crystal & case & functional & remark & optical level for charge -1 to 0, above the valence-band maximum of monoclinic ZrO2 [eV] & lattice relaxation energy following the vertical -1 → 0 transition [eV] & mass-weighted displacement ΔQ between charge states 0 and -1 [amu^½ Å] \\
\hline
interstitial O near the interface of monoclinic ZrO2(001) on amorphous SiO2 & 4.1 Å into the amorphous SiO2 from interface 1, bonded to 2 Si at charge 0, bonded to 2 Si at charge -2 & HSE & one site in one model; a metastable level; the defect moves or rebonds away from this site; this method missed its lab check; includes rebonding & 0.29 & 3.26 & 11.2 \\